With HSE06, we obtain for a (10-10) thin film of MgLaCu2 (~8 Å thick) a computed band gap of 0.00 eV.
With revM06, we obtain for MgCd4S3Se2 (Cm) a computed band gap of 3.27 eV.
Calculations on a (101) slab of Ta3W2Ru (P4/mmm) (12.1 Å slab) with HSE06 yield a computed band gap of 0.00 eV.
With HSE06, we obtain for Y5Ir2 (C2/c) a computed band gap of 0.00 eV.
With HSE06, we obtain for Ga2Al3P5 (R3m) a computed band gap of 2.21 eV.
With HSE06, we obtain for a (10-10) thin film of Mg3Sc3Pd2Au (approximately 12 Å thick, indexed in the ordered unit cell, with Ca on the outermost Mg sites) a computed band gap of 0.00 eV.
Calculations on the (001) surface of Ca5Au2 (C2/c) (11.4 Å film) with PBEsol yield a computed band gap of 0.00 eV.
Calculations on SnSiO4 (F-43m) with r2SCAN yield a computed band gap of 3.74 eV.
Calculations on a (11-20) slab of TiTaZnC (R3m) (6.1 Å slab) with HISS+SOC yield a computed band gap of 0.00 eV.
With HSE06, we obtain for a (110) slab of LaCu2F6 (C2/m) (7.4 Å slab) a computed band gap of 0.57 eV.
Calculations on In3GaN2As2 (Cm) with HISS yield a computed band gap of 0.00 eV.
With PBEsol+D3, we obtain for In5SnSbAs2Te (P1) a computed band gap of 0.00 eV.
Calculations on a (11-20) slab of HfTi3C2N2 (R3m) (7.7 Å slab) with HSE06 yield a computed band gap of 0.00 eV.
With HSE06, we obtain for Al2Ga2NPAs2 (C2) a computed band gap of 1.23 eV.
Calculations on the (001) surface of Ca2NH (Fd-3m) (12.5 Å film) with HSE06 yield a computed band gap of 2.31 eV.
Calculations on the (110) surface of CoPt3 (Pmmm) (6.6 Å film) with LDA yield a computed band gap of 0.00 eV.